Calculated properties

BeAl2S4 in Pmn21 by r2SCAN meta-GGA → magnetic moment 0.0 μB/atom
TmIn2Sn in P4/mmm by r2SCAN meta-GGA (remark: 4f moments left out) → magnetic moment 0.0 μB/atom
AlLaKF7 in No. 19 by r2SCANh → magnetic moment 0.0 μB/atom
AgTaCl7 in C2/m by r2SCAN+rVV10 → magnetic moment 0.0 μB/atom
ZrLaSb in No. 129 by r2SCAN+rVV10 (remark: the magnetic order is undecided) → magnetic moment 0.2 μB/atom
WMn2F7 in No. 5 by r2SCAN+U → magnetic moment 0.0 μB/atom
CaIBr in Pnma by r2SCAN+rVV10 → magnetic moment 0.0 μB/atom
CrB-type NbB in Cmcm by BEEF-vdW → magnetic moment 0.0 μB/atom
PbCa4O5 in No. 166 by r2SCAN meta-GGA → magnetic moment 0.0 μB/atom
AgSi2BP4 in No. 121 by HSEsol → magnetic moment 0.0 μB/atom
LiOsO2(OH)2 in Fdd2 by r2SCAN meta-GGA → magnetic moment 0.0 μB/atom
KZnBi in P4/nmm by r2SCAN+rVV10 → magnetic moment 0.0 μB/atom
CuLi2N in No. 191 by HSE06 hybrid DFT → magnetic moment 0.0 μB/atom
CsMn2PSe in I4mm by r2SCAN+rVV10 → magnetic moment 0.0 μB/atom
Cr5B3 in No. 140 by DFT (PBE) → magnetic moment 0.0 μB/atom
Cu4LaSi2 in No. 65 by r2SCAN meta-GGA → magnetic moment 0.0 μB/atom
orthorhombic TcSrO3 by r2SCAN meta-GGA → magnetic moment 0.0 μB/atom
TlAuLi2 in No. 216 by r2SCAN meta-GGA → magnetic moment 0.0 μB/atom
Mn3Ba2As2Te2 in No. 115 by r2SCAN meta-GGA → magnetic moment 0.6 μB/atom
IrNi3GdB in No. 21 by r2SCAN meta-GGA → magnetic moment 1.1 μB/atom
Pb3Zr4LuSe in No. 162 by r2SCAN meta-GGA → magnetic moment 0.1 μB/atom
PbLi4O4 in No. 63 by DFT (PBEsol) → magnetic moment 0.0 μB/atom
MnZnO2 in No. 156 by r2SCAN+U → magnetic moment 0.0 μB/atom
Co2NbScSb2 in No. 122 by DFT (PBE) → magnetic moment 0.0 μB/atom
CaRb2Si4 in No. 11 by r2SCAN meta-GGA → magnetic moment 0.0 μB/atom
HfSr2GeO6 in No. 87 by r2SCAN meta-GGA → magnetic moment 0.0 μB/atom
Al2CrS4 in I-4 by r2SCAN meta-GGA → magnetic moment 0.0 μB/atom
Sr3Cu2H9 in P-3m1 by DFT (PBEsol) → magnetic moment 0.0 μB/atom
AlCr3Si5 in No. 5 by DFT (PBE) → magnetic moment 0.0 μB/atom
chalcopyrite CuBTe2 by r2SCANh → magnetic moment 0.0 μB/atom
calcite-type ScBO3 in R-3c by HSE06 hybrid DFT → magnetic moment 0.0 μB/atom
CaGdI5 in P1 by r2SCAN meta-GGA (remark: the magnetic order is undecided) → magnetic moment 1.0 μB/atom